[r2SCAN meta-GGA] CsIrO6Pa (Imma): mean Bader basin volume V_Bader of Cs = 39.2 Å3, mean Bader basin volume V_Bader of Pa = 15.8 Å3, mean Bader basin volume V_Bader of Ir = 10.5 Å3, mean Bader basin volume V_Bader of O = 15.3 Å3
[r2SCAN meta-GGA] Ag2LaZn4 (I4/mmm): mean Bader basin volume V_Bader of La = 22.1 Å3, mean Bader basin volume V_Bader of Ag = 19.2 Å3, mean Bader basin volume V_Bader of Zn = 16.5 Å3